r2SCAN+rVV10 gives the (110) tetragonal K2HgSnS4 surface [I-42m] a VBM depth below vacuum of 3.93 eV. r²SCAN predicts that the (310) surface of Dy12Ti2Si10O41 [C2/m] (remark: 4f levels left out) has a VBM depth below vacuum of 5.73 eV. r²SCAN gives the (100) surface of NaAg3Th2O6 [C2/m] a VBM depth below vacuum of 4.89 eV. r²SCAN predicts that the (010) orthorhombic ordered In0.25Ga0.75N surface [Pmn2_1] has a VBM depth below vacuum of 5.42 eV. r²SCAN predicts that the (101) orthorhombic In3BO6 surface [Pnma] has a VBM depth below vacuum of 6.94 eV. r²SCAN gives the (101) tetragonal ordered Ba0.5Sr0.5F2 surface [P4/mmm] a VBM depth below vacuum of 7.67 eV. r2SCAN+rVV10 gives the (001) monoclinic Cs2ScTiO3N surface [P2_1/m] a VBM depth below vacuum of 2.28 eV. r²SCAN predicts that the (01-12) trigonal LiAgGa2O4 surface [P-3m1] has a VBM depth below vacuum of 5.42 eV. r²SCAN predicts that the (001) orthorhombic SrLaSiO3N surface [Pnma] has a VBM depth below vacuum of 3.14 eV. r²SCAN gives the (112) orthorhombic SrAgAsO4 surface [Cmcm] a VBM depth below vacuum of 5.60 eV. r2SCAN+rVV10 predicts that the (100) surface of RuSbI [P213] has a VBM depth below vacuum of 4.70 eV. r²SCAN gives the (10-1) monoclinic Bi5Ru2O12 surface [C2/m] a VBM depth below vacuum of 4.38 eV. r²SCAN gives the (130) surface of KNd2CuS4 [Cmcm] (remark: 4f levels left out) a VBM depth below vacuum of 4.34 eV. r²SCAN predicts that the (100) monoclinic Sr6Ga2O8(NH2)F surface [C2] has a VBM depth below vacuum of 3.79 eV. r²SCAN predicts that the (0001) trigonal Cd4Nb2O9 surface [P-3c1] has a VBM depth below vacuum of 5.72 eV. r²SCAN gives the (100) surface of defect chalcopyrite CdAl2S4 [I-4] a VBM depth below vacuum of 6.63 eV.